DFT results

We ran transition-state theory on HSE06-D3(BJ)//r2SCAN+rVV10 with a CCSD(T) cluster correction on the reaction SnCl4(g) + H* → SnCl3* + HCl(g) (exchange with a surface group; the two bonds swap partners) at a surface Si atom on Si(110):H (in-plane supercell area 1.25 nm²) (remark: not checked against measurements) and found that its log10 of the rate constant of crossing the barrier in s⁻¹ (from the adsorbed state, 800 °C) is 3.1 and its log10 of the rate constant of crossing the barrier in s⁻¹ (from the adsorbed state, 1000 °C) is 4.7.

When the reaction O-H* + SiH3(NMe2) → O-SiH3* + HNMe2 (first ligand exchange) on α-cristobalite SiO2(101) at a hydroxyl coverage of 4.9 nm⁻² (one OH per silanol Si) (A_cell = 1.63 nm²) is calculated with transition-state theory on HSE06-D3(BJ)//r2SCAN+rVV10 (remark: r2SCAN+rVV10 missed its lab check on barriers), the log10 of the rate constant of crossing the barrier in s⁻¹ (from the adsorbed state, 300 °C) is 7.5 and the log10 of the rate constant of crossing the barrier in s⁻¹ (from the adsorbed state, 400 °C) is 8.1.